B5N4Sb in No. 82
functional: HSE12s
calculated smallest direct gap: 3.994 eV